Calculated properties

O8TiZr3 [C222] / DFT (PBE) / lowest optical phonon at the zone centre (negative if imaginary) 101.7 cm⁻¹
rutile GeO2 [P42/mnm], -1.6% uniaxial strain along [100] / WC / lowest optical phonon at the zone centre (negative if imaginary) 120.0 cm⁻¹
Al5P4As [Cm] / GFN1-xTB (tight binding) / lowest optical phonon at the zone centre (negative if imaginary) 78.49 cm⁻¹
NiSnTh [F-43m] / SevenNet-l3i5 (machine-learned potential) / lowest optical phonon at the zone centre (negative if imaginary) 119.5 cm⁻¹